Simulation summary

rock-salt BaO(110) slab (space group Fm-3m), outermost layer BaO, subsurface BaO; r2SCAN; specific surface energy: 0.84 J/m^2
Zn2Sc2O5(11-20) slab (space group R3m), outermost layer Zn2Sc2O5, subsurface Zn2Sc2O5; r2SCAN; specific surface energy: 1.07 J/m^2